Computed values

## Ba₁₅CaCu₈O₂₄ (C2, monoclinic)
r2SCAN+U results
incompressibility: 91 GPa

## Ba₂PtSi₃ (Fmmm, orthorhombic)
r²SCAN results
incompressibility: 66 GPa

## ErHgIn2 (Cmcm)
r2SCAN+rVV10 results
incompressibility: 71 GPa

## InS₄Zr₂ (Cm, monoclinic)
r2SCAN+rVV10 results
incompressibility: 37 GPa

## AgAlSe₄Sn (I4̄, tetragonal)
r²SCAN results
incompressibility: 32 GPa

## tetragonal O₃SrTi (I4/mcm, tetragonal)
r²SCAN results
incompressibility: 187 GPa
expt.: O3SrTi (Pm-3m): bulk modulus 176 GPa (298 K, isothermal)

## AgMg₂Sc₂ (I4/mmm, tetragonal)
r²SCAN results
incompressibility: 57 GPa

## AsPdTe (P2₁3, cubic)
r²SCAN results
incompressibility: 96 GPa

## MoN₂Ti (Pmmn, orthorhombic)
r²SCAN results
incompressibility: 331 GPa

## Mo3Pt2N (P4132)
r²SCAN results
incompressibility: 318 GPa

## CLa₂N₂O₄Si (P2₁/c, monoclinic)
r²SCAN results
incompressibility: 95 GPa

## Sm3Ni6Ga2 (Im-3m)
r²SCAN results
incompressibility: 103 GPa